Simulation summary

Compound; Space group; Case; Theory; Remark; Result
HfB₂ (hafnium diboride); P6/mmm, No. 191; ruthenium diffusing by the vacancy mechanism, substitutional on the Hf site, paired with V_Hf; r2SCAN; "not checked against measurements; may not be converged with the cell's size"; vacancy–solute binding energy, positive for attraction 0.62 eV
InGaZnO₄ quenched into the amorphous state at 270 K ps⁻¹; -; "Ga atom (neighbours O at 1.83, 1.86 and 1.93 Å; H at 1.59 Å; nearest metal Ga at 3.12 Å; 1.59 Å from the defect) at an O vacancy holding one H (charge +1; as H on metal; the missing O was bonded to 2 In, 1 Ga and 1 Zn; nearest metals Ga at 1.8 Å, Zn at 2.2 Å, In at 2.6 Å, In at 2.8 Å and Ga at 3.3 Å)"; LAK ΔSCF on r2SCAN geometries; "not checked against measurements; a learned potential made the glass; without the cell's charged background, about 0.2 eV higher per unit of positive charge"; Ga 2p core-level binding energy shift relative to the Ga average in the defect-free film 0.17 eV
m-ZrO₂ (001) slab in vacuum (P21/c, 6 cation layers); -; peroxo groups on both surfaces from 2 additional O per 27 Å² on each; r2SCAN+rVV10; not checked against measurements; "mean surface M–(μ_3-O) bond distance 2.07 Å; average Bader charge of surface O_3c -1.29 e; mean surface M–(μ_4-O) bond distance 2.25 Å; average Bader charge of surface O_4c -1.37 e; mean bond length of peroxide O bound to 1 cation (at the surface) 2.02 Å; mean Bader charge of peroxide O bound to 1 cation (at the surface) -0.52 e"
aqueous cleavage of the Si-N bond of Si(OPO(OH)2)(OH)2-NHSiH3 (a cluster model of nitride in phosphoric acid) by acid hydrolysis with H3O⁺; -; 3 additional explicit H₂O, etchant at 1 mol L⁻¹, associative reaction path; r2SCAN-D4/SMD//B3LYP-D4; this method missed its lab check; G(product complex) − G(separated reactants) at 25 °C -57.4 kJ mol⁻¹
Sr-substituted m-phase ZrO₂ (P21/c) with a Sr cation fraction of 3.12% and a compensating O-vacancy fraction of 1.56%; -; Zr₃₁SrO₆₃ SQS supercell, one configuration, matched to the polar phase's (001) plane at +3% biaxial strain, own lowest-energy orientation; PBEsol; not checked against measurements; "one third of the trace of the static dielectric tensor at fixed strain 21.1; low-frequency clamped dielectric constant normal to the film, long and twofold axes in-plane 23.1; orientationally averaged ε∞ 5.21; smallest principal component of the clamped static dielectric tensor 18.1; intermediate principal static dielectric constant (strain-clamped) 22.2; largest principal static dielectric constant at fixed strain 23.1"
decomposition AlI₃* → AlI₂* + I* over Al-terminated γ-TiAl(110); -; -; harmonic transition-state theory on optB88-vdW//rev-vdW-DF2; "the same calculation in rev-vdW-DF2 missed its lab check on barriers; it probably has a faster way to split; no saddle was found on the path; a reactant or product has no intact minimum"; log10 kb (s⁻¹ per site, unit coverages) at 300 °C 12.6
the aqueous equilibrium [Sn(OH)6]²⁻ + C2H2O4 ⇌ [Sn(C2O4)(OH)4]²⁻ + 2 H2O; -; ligand, in any protonation state: oxalate; DLPNO-CCSD(T)/CBS//B3LYP-D4 plus ωB97M-V/SMD solvation with no outer waters; not checked against measurements, and ωB97M-V/SMD's mean absolute error on binding constants is 8.1 log units; log Keq at 25 °C 23.7
bare Rh(111); -; "surface Rh atom (bonded to 9 Rh, and to O of the adsorbate; 0.1 Å above the adsorbate-free surface's top heavy atom) beside intact adsorbed EtOH, coverage 1.01 per nm²"; r2SCAN+rVV10; -; "smallest bond length d(Rh–Rh) 2.69 Å; longest Rh–Rh bond length 2.71 Å; distance from surface Rh to the bonded O atom of the adsorbate 2.23 Å"
Al2Ca; Fd-3m; interstitial Ca; r2SCAN; "not checked against measurements; its lowest form is Ca on Al's site plus Al interstitial"; "effective defect formation energy in the stoichiometric compound at 300 °C 4.36 eV; binding energy of the complex (Ca on Al's site and Al interstitial, positive = bound) 0.66 eV"
amorphous Si3N4; -; one He atom, at one cell's lowest site, centred 2.45 Å from the nearest atom of the undisturbed glass, closest contact He to N 2.49 Å, at rest; r2SCAN+rVV10; a learned potential made the glass; "harmonic wavenumber ν̃ of the highest-frequency guest mode in a rigid glass matrix 380 1/cm; guest harm. vib. freq. (2nd highest, glass fixed) 290 1/cm; 3rd highest harmonic vibrational wavenumber of the guest in the rigid glass 140 1/cm"
CuAu-type NaBi; -; crystal structure from r2SCAN; PBEsol + Boltzmann transport with a constant mean free path; "the same calculation in r2SCAN missed its lab check; without dispersion, so weakly bound layers or chains may lie too far apart; the lattice has imaginary phonons at 295 K in one or more functionals; so anisotropic that a polycrystal's value can lie far from the mean"; "apparent carrier concentration from the magnitude of the mean Hall coefficient at 295 K 3.63 ×10²² cm⁻³; μ_Hall/ℓ (T = 295 K, MFP ℓ in nm) 1.36 cm²/(V s)"
H₂O₂_ad → 2 OH_ad on Ni(111); -; -; harmonic transition-state theory on optB88-vdW//rev-vdW-DF2; "the same calculation in rev-vdW-DF2 missed its lab check on barriers; the saddle is mainly another motion than the bond's breaking"; "decadic logarithm of the forward rate coefficient in s⁻¹ at 200 °C 12.6; decadic logarithm of the forward rate coefficient in s⁻¹ at 300 °C 12.6; decadic logarithm of the forward rate coefficient in s⁻¹ at 400 °C 12.7; log10 kb (s⁻¹ per site, unit coverages) at 300 °C -17.6; log10 γ at 300 °C, γ = reaction probability per gas-surface collision 0.0"
bare Al(111); -; "C atom (bonded to H, N and C; one of 2 alike) of intact adsorbed pyridine, coverage 0.91 per nm²"; RPBE ΔSCF on r2SCAN+rVV10 geometries; its lab check passed, but had no case like this; binding energy of the C 1s photoemission line (zero at the Fermi level, calibrated using one measured line) 285.24 eV
a free-standing (010) film of 6 cation layers cut from polar orthorhombic (Pca21) Hf0.5Zr0.5O2; -; polar axis c, Hf and Zr in alternate planes, with 1 × (3 O replaced by 2 N) on each face per 27 Å² cell; r2SCAN+rVV10; not checked against measurements; "surface stress along the 5.06 Å cell edge (tensile positive) -3.71 N/m; surface stress perpendicular to the 5.06 Å cell edge (tensile positive) -1.09 N/m; magnitude of the surface stress fxy (x along the 5.06 Å cell edge) 3.97 N/m"
Te-doped Pbcn Hf₀.₅Zr₀.₅O₂ (12.5 cat.% Te); -; unstressed, disorder represented by a single Hf₁₄Zr₁₄Te₄O₆₄ quasirandom cell; r2SCAN+rVV10; not checked against measurements; total energy difference with respect to the polar Pca2_1 polymorph 84.2 meV per formula unit
methylated amorphous SiO₂ with 2.8 Si-CH₃/nm² and 1.4 OH/nm² (model of SiOCH); -; inhibitor layer of (dimethylamino)trimethylsilane (bound by SiMe3(NMe2) + H* → SiC3H9* + C2H7N), in-plane cell area 1.45 nm²; HSE06-D3(BJ)//r2SCAN+rVV10; "r2SCAN+rVV10 missed its lab check on layers' densities and losses; another form might fill its gaps; one patch of a glass that a learned potential made; the slab may have a lower form"; "reaction energy per molecule for raising the grafting density from 0 to 0.7 nm⁻² -1.10 eV; reaction energy per molecule for raising the grafting density from 0.7 to 1.4 nm⁻² 0.21 eV"
gas-phase reaction CH2CHNCH2 → CH2CH + CH2N; -; -; a collision-limit estimate on ωB97M(2)//PBE0-D3(BJ) with Lindemann falloff; not checked against measurements; common logarithm of an upper bound to k in s⁻¹ at 300 °C, N₂ bath gas at 100 Pa -15.1
otherwise H-covered Si(001)-2×1 with unrebonded SB steps; -; reaction SiCl4(g) → SiCl3* + Cl* (dissociative adsorption) at two neighbouring atoms of a step's edge (bare Si and bare Si), 4.73 nm² cell; rev-vdW-DF2//r2SCAN+rVV10; not checked against measurements; "E_ads before reaction (negative = bound) -0.38 eV; E(product) − E(separated reactants) -2.24 eV"
bare Pt(111) surface; -; one impact of a neutral 6.8 eV Xe atom, θi = 30° from the normal, impact parameters b1 = 0.85 Å and b2 = 1.93 Å (both top-layer Pt), Ts = 0 K, depth = 0 at the topmost host atom, negative above; r2SCAN molecular dynamics; one trajectory, not a mean; "projectile depth position (t = 160.5 fs) -1.97 Å; projectile depth position (t = 196.5 fs) -2.52 Å; projectile depth position (t = 232.5 fs) -3.10 Å; projectile depth position (t = 268.5 fs) -3.68 Å; projectile depth position (t = 304.5 fs) -4.25 Å"
cyclo-C(CH₃)N(CH₃)SiN(CH₃)_ads at the Ir(111) surface; -; -; RPBE//rev-vdW-DF2; the same calculation in rev-vdW-DF2 missed its lab check; reaction energy of formation from gaseous CH₄, NH₃, SiH₄ and H₂ 4.45 eV
a shorted capacitor of polar (Pca21) ZrO2 (001) between Ti-ended TiN(111) electrodes; -; 4 cation planes thick, rock-salt TiN strained to fit the film, abrupt single-domain model, polarization counted from cubic fluorite, polarity named as it started; r2SCAN+rVV10; not checked against measurements; average out-of-plane polar displacement of cations relative to anions in the bulk 0.29 Å
amorphous InGaO_x (In/Ga = 3/1); -; "Ga atom (bonded to 5 O; to 4 O without the defect; 3.01 Å from the defect) at interstitial H (charge -1; as a hydroxyl; nearest metals Ga at 2.5 Å, In at 2.6 Å, In at 2.9 Å, Ga at 3.0 Å and In at 3.1 Å)"; r2SCAN; "such values missed their lab check; a learned potential made the glass; metals trap two of the electrons, and in HSE06 such forms are almost never as stable as charge +1"; "⁷¹Ga C_Q 9.6 MHz; EFG asymmetry parameter η 0.76"
polar orthorhombic (Pca2_1) ZrO₂, Ge on 3.12% of cation sites, uncompensated O vacancies on 3.12% of O sites; -; unstressed, disorder represented by a single Zr₃₁GeO₆₂ quasirandom cell; HSE06 on r2SCAN+rVV10 geometries; not checked against measurements; calculated band gap (counting any defect levels) 2.64 eV
gas-phase dissociative electron attachment e⁻ + TeEtCl → TeEt + Cl⁻; -; -; B2GP-PLYP-D3(BJ)//ωB97X-D3(BJ); not checked against measurements; thermodynamic threshold (T = 0 K) -0.90 eV
bare Ru(0001) surface; -; "reaction [C2H3O2]* + RuCpEt(CO)2 → [C2H3O2]Ru(C5H5)Et(CO)* + CO (RuCpEt(CO)2 = dicarbonyl(cyclopentadienyl)(ethyl)ruthenium) at a full inhibitor layer of acetic acid (bound by AcOH → C2H3O2* + ½ H2; 7.6 per nm²), 1.57 nm² surface unit cell, gas-phase pressure of 10 Pa"; transition-state theory on optB88-vdW//r2SCAN+rVV10; "not checked against measurements; a higher saddle may lie on the way; an unconfirmed saddle; with estimated vibrations"; "base-10 logarithm of the per-site net rate in s⁻¹ at 150 °C, assuming no competing reactions -31.0; base-10 logarithm of the per-site net rate in s⁻¹ at 250 °C, assuming no competing reactions -25.7; base-10 logarithm of the per-site net rate in s⁻¹ at 350 °C, assuming no competing reactions -22.0"
AlN (aluminium nitride); -; germanium incorporated on the nitrogen sublattice (GeN), charge +1, spin 1, about Cs symmetry, nucleus: Al with 3 N at 1.84 to 1.87 Å and 1 Ge at 2.32 Å, 2.32 Å from the atom with the most spin, mean of 2 alike; HSE06; -; "aluminum-27 nuclear quadrupole coupling eQV_zz/h 10.3 MHz; EFG asymmetry parameter η 0.40; spin-up minus spin-down electron count in the atom's Voronoi cell 0.124 electrons; s-orbital spin population in the atom's PAW sphere 0.008 electrons; p-projected spin magnetization within the atom's PAW sphere 0.035 electrons; atomic d spin population ρd (PAW sphere) 0.015 electrons"
clean RuAl(110); -; "surface Ru atom (bonded to H, 6 Al and 4 Ru, and to C and In of the adsorbate; 0.2 Å above the adsorbate-free surface's top heavy atom; one of 2 alike) beside intact adsorbed InMe3, surface coverage 1.00 nm⁻²"; r2SCAN ΔSCF on r2SCAN+rVV10 geometries; "its lab check passed, but had no case like this; its calibration, in a metal, may not carry over; at best metastable, as a reacted form is lower"; binding energy of the Ru 3d5/2 photoemission line (zero at the Fermi level, calibrated using one measured line) 278.92 eV
clean cubic TaN(100) in a distorted geometry; -; "surface Ta atom (bonded to H and 5 N; 0.5 Å below the adsorbate-free surface's top heavy atom) beside reacted H2S (split into SH (on Ta) and H (on Ta)), surface coverage 0.65 nm⁻²"; r2SCAN ΔSCF on r2SCAN+rVV10 geometries; "its lab check passed, but had no case like this; the thin slab distorts; the surface is metastable, as it has a lower form; the slab is probably too thin, so it may be 0.4 eV off; other products may be lower"; "ΔBE(Ta 4f7/2) vs. the substrate peak -0.15 eV; initial-state contribution to the Ta 4f7/2 core-level shift relative to the substrate peak -0.32 eV; final-state component of the Ta 4f7/2 CLS (referenced to the substrate line) 0.17 eV"
gaseous Ge(CH2tBu)Cl3; -; name: trichloro(neopentyl)germane; B2GP-PLYP-D3(BJ)//ωB97X-D3(BJ); not checked against measurements; "IP_vert 10.55 eV; EA_ad 1.17 eV; E(neutral) − E(anion) at the anion's equilibrium geometry 3.01 eV"
gas-phase reaction HCl + Si(OCH3)(OSiH3)3 → CH3OH + SiCl(OSiH3)3; -; "second reactant: a molecular model of a methoxy group; surface modeled: silica"; transition-state theory with Eckart tunneling on PBE0-D3(BJ)//ωB97X-D3(BJ); not checked against measurements; "base-10 logarithm of the limiting high-pressure rate constant k∞ in cm³ molecule⁻¹ s⁻¹ at 100 °C -24.8; base-10 logarithm of the limiting high-pressure rate constant k∞ in cm³ molecule⁻¹ s⁻¹ at 200 °C -22.7; base-10 logarithm of the limiting high-pressure rate constant k∞ in cm³ molecule⁻¹ s⁻¹ at 300 °C -21.2; base-10 logarithm of the limiting high-pressure rate constant k∞ in cm³ molecule⁻¹ s⁻¹ at 400 °C -20.2"
amorphous HfSiO4; -; reaction Hf-O + NH3 → Hf-NH2 + H-O of one molecule with one Hf-O bond, lowest found in a search over such bonds; rev-vdW-DF2 on r2SCAN+rVV10 geometries; "the same calculation in r2SCAN+rVV10 missed its lab check on reaction energies; a learned potential made the glass; the search is unsure in glasses with a metal; the attacked bond doesn't fully break"; energy of reaction from the separated gas molecule and glass, negative when energetically favored -0.84 eV
shorted thin-film capacitor of wurtzite-structured Al₀.₇₅Y₀.₂₅N(0001) with Ta-terminated TaN(111) as top and bottom electrodes; -; 8-cation-plane alloy film, zigzag-chain minority-cation order, TaN (rock salt) strained to match, abrupt contacts, single-domain state, planes indexed from the contact P points away from; r2SCAN+rVV10; "not checked against measurements; the electrode is strained by up to 7.8%; an electrode reconstructed"; "g(EF) for cation layer 1 0.051 per eV per cation; g(EF) for cation layer 2 0.0037 per eV per cation; g(EF) for cation layer 3 0.00060 per eV per cation; g(EF) for cation layer 4 5.4e-05 per eV per cation; g(EF) for cation layer 5 2.8e-05 per eV per cation; g(EF) for cation layer 6 0.00027 per eV per cation"